Computed values

Crystal  Space group  Case  experiment  Functional  Result
LiIrSe2  P-3m1  -  -  HSE  computed bandgap 1.68 eV
GeSi7  Cm  -  -  Tersoff (force field)  average volume per atom 20.3 A^3/atom
Mg3Te2S  Cc  -1.5% (001) biaxial strain  -  rSCAN  computed direct gap E_g,dir 2.963 eV
rutile-type RuO2  -  +1.5% strain along [100], no Poisson relaxation  unstrained RuO2 (rutile, P42/mnm): band gap = 0 eV (metallic, no gap)  HSE  computed bandgap 0.00 eV